HSE06 on r²SCAN geometries run on amorphous In-Ga-O with In:Ga = 1:5, O atom (bonded to 1 In and 2 Ga at 1.84 to 2.07 Å) (the lower in coupling of 2 such), defect-free, quenched sample 1 (remark: such values missed their lab check; a learned potential made the glass) finished: ¹⁷O quadrupole coupling C_Q (eQV_zz/h) = 4.89 MHz
LAK + Boltzmann transport with a constant mean free path run on L12 NbRu3 (Pm-3m), r2SCAN structure (remark: the same calculation in r2SCAN missed its lab check) finished: 295 K ordinary Hall coeff. (low field, − for electrons, + for holes) = 0.769 ×10⁻¹⁰ m³/C
r²SCAN+rVV10 run on H-covered Si(001)-2×1, band of the symmetric B-H stretch of BH2 bonded to Ge and Si (one mode per cell) at the reacting site after the step BH3(g) + H* → BH2* + H2(g) (at a surface Ge atom next to Si), 2.4 nm² cell (remark: not checked against measurements; this method's intensities are noisy on Si and Ge, and weak ones by twofold or more; the product may have lower forms) finished: IIR per cell (E ⊥ surface) = 4.3 km/mol
optB88-vdW//rev-vdW-DF2 run on Mo–ligand bond scission on Mo(110) (Mo((CH₃)₃CN)2* → Mo((CH₃)₃CN)* + (CH₃)₃CN*) (remark: the same calculation in rev-vdW-DF2 missed its lab check; a ligand is bound by another atom than usual; the saddle is mainly another motion than the bond's breaking) finished: forward activation barrier from the adsorbed reactant = 0.45 eV
r²SCAN+rVV10 on rescaled rev-vdW-DF2 geometries run on Ge_Ta defect at a depth of 0.6 Å in N-terminated ε-TaN(10-11), Ge relaxes off the site (remark: the same calculation in rev-vdW-DF2 missed its lab check on pure metals) finished: E_f(Ge_Ta) with respect to solid Ge and Ta = 1.70 eV
ωB97M-V//ωB97X-D3(BJ) run on splitting of a free SbH₂(SiH₃) molecule into neutral SbH(SiH₃) and H fragments (remark: not checked against measurements) finished: bond dissociation energy at 0 K = 2.75 eV
r²SCAN + spin-orbit coupling + Boltzmann transport with a constant mean free path run on SrCdGe (Pnma), r2SCAN structure, axes b < a < c (remark: the same calculation in r2SCAN missed its lab check; its Fermi surface is small, so slight doping could change this greatly; the mean Hall coefficient's sign depends on the scattering that is assumed) finished: apparent carrier density 1/(e·abs(⟨RH⟩)) at 295 K = 0.146 ×10²² cm⁻³, Hall-effect mobility at 295 K per nm of carrier mean free path = 2.55 cm²/(V s)
optB88-vdW//rev-vdW-DF2 run on SiH₂OH* → SiHOH* + H* on the Si-terminated tetragonal WSi₂(112) surface (remark: the same calculation in rev-vdW-DF2 missed its lab check) finished: forward activation barrier from the adsorbed reactant = 0.66 eV
r²SCAN+rVV10//rev-vdW-DF2 run on atomic Ni adsorbed on Ni/Si-terminated NiSi(111), 1.16 nm² cell (remark: not checked against measurements) finished: average formation energy per adsorbate with respect to solid Ni, 0.9 adsorbates/nm² = -0.51 eV, average formation energy per adsorbate with respect to solid Ni, 2.6 adsorbates/nm² = -0.54 eV, average formation energy per adsorbate with respect to solid Ni, 5.2 adsorbates/nm² = -0.30 eV, average formation energy per adsorbate with respect to solid Ni, 7.8 adsorbates/nm² = -0.21 eV
transition-state theory on HSE06-D3(BJ)//r²SCAN+rVV10 run on amorphous Al₂O₃ with 7.2×10¹⁴ OH/cm², tetrakis(dimethylamido)zirconium adsorbed, 1.11 nm² cell, gas at 10 Pa (remark: not checked against measurements; crowded by its periodic images; includes a surface proton's move; one patch of a glass that a learned potential made; the slab has a lower form) finished: log10(θ) at adsorption-desorption equilibrium for the intact molecule, 250 °C, reactions ignored = -0.6
HSE06 (partly with r²SCAN force constants) + T-matrix and Boltzmann transport run on GaN, Cl replacing N, charge +2, no free-carrier scattering, 1e20 defects/cm³, averaged over directions (remark: the same calculation in r2SCAN missed its lab check on dopants that give free carriers; the defect's scattering is probably a little low) finished: κL at 200 K = 188 W m⁻¹ K⁻¹, κL at 400 K = 94.4 W m⁻¹ K⁻¹, κL at 600 K = 66.3 W m⁻¹ K⁻¹
r²SCAN with half a core hole run on non-crystalline InGaZnO₄, O atom (neighbours Ga at 1.86 Å (which has 4 O), Ga at 1.90 Å (4 O), Ga at 2.00 Å (5 O)), defect-free, quenched sample 4, 1 eV broadening, energy scale calibrated to ZnO's measured peak (remark: such values missed their lab check; a learned potential made the glass) finished: O K-edge onset energy (σ = 0.25 Mb) = 532.81 eV, centroid energy of the O K-edge absorption spectrum between 528 and 548 eV = 539.31 eV, 1st peak energy in O K-XANES (of 2 peaks) = 535.3 eV, O K-edge XAS peak position (peak 2 of 2) = 537.6 eV